LaYGa₂O₆ in I4̄2m was studied in SevenNet-l3i5 (machine-learned potential), where its minimum optical phonon frequency ω_min at the Γ point (imaginary modes negative) equals -178.4 cm-1.

Within PET-MAD-S 1.6 (machine-learned potential), PdAu₂In₃ in R3m is found to have a ΔH_f of -0.2 eV per atom.

Within r2SCAN meta-GGA, ordered Si₀.₅Ge₀.₅ in P6̄m2 is found to have a bulk modulus B of 84 GPa.

Within MACE-MPA-0+D3(BJ) (machine-learned potential), HgZnSeTe in R3m is found to have a shear modulus (VRH average) of 14.01 GPa, an E_VRH of 38.14 GPa, an elastic stiffness c11 of 66.94 GPa, an elastic stiffness c12 of 34.32 GPa, an elastic stiffness c13 of 31.61 GPa and an elastic stiffness c33 of 85.91 GPa.

Within HSE06 hybrid DFT, Ga₄TeSe₂S in P3m1 is found to have a computed energy gap of 1.4 eV.

BaAuTeF in P4/nmm was studied in DFT (PBEsol) (remark: doubtful), where its orientationally averaged electronic relative permittivity ε_r,∞ equals 8.992 and its static refractive index n(0) averaged over directions equals 2.999.

Within PET-OMat-S+D3(BJ) (machine-learned potential), Ca3AsCl3 in Pm-3m is found to have a ΔH_f of -2.2 eV per atom.

Measurements on FeCO3 (R-3c) find an ordered moment of 5 μB (calcite type, for Fe, neutron diffraction). Within DFT-LDA, siderite (FeCO3) in R-3c is found to have a density of states N(E) averaged over approximately E_F ± 0.2 eV of 1.106 states/eV per atom, a near-E_F spin polarization of -100 % and a max. atomic spin moment m_s of 3.573 Bohr magnetons.

Within DFT (PBEsol), Ir₂Hg₂O₇ in Fd3̄m (remark: doubtful: it includes the strain energy of another functional's geometry) is found to have a ΔH_f of -0.7 eV per atom.

Within DFT (PBE), SnSi3C4 in Amm2 (+3% uniaxial strain along [001]) is found to have a volume per atom of 12 Å3/atom.

Within DFT (PBEsol), Mg₃SiGe₂N₆ in P31c is found to have an orientationally averaged effective hole mass (harmonic average) of 0.884 m_0 and an E_rel (reference: P31m ordering, 67% unlike pairs) of 2.249 meV/atom.

Within r2SCAN meta-GGA, Pb2NbZrO6 in P4/mmm is found to have a ΔH_f of -2.4 eV per atom.

Within DFT (PBEsol), BaCaZr₂O₆ in Cmmm is found to have a calculated density of 5.401 g/cc, an average nearest-neighbor distance of 2.197 Å, a lattice parameter a of 8.132 Å, a lattice constant b of 8.259 Å, a unit cell dimension c of 4.174 Å and a min. NN distance for Zr of 2.068 Å.

Within DFT (PBEsol), ZrRu₂N₃ in Immm is found to have a volume per atom of 10 Å3/atom.

LuCo₆Ge₆ in P6/mmm was studied in DFT (PBE), where its magnetic moment equals 0.0 μB/atom.

MoSeTe in P6̄m2 was studied in r2SCAN+D3(BJ), where its electron effective mass m* equals 0.65 m_0.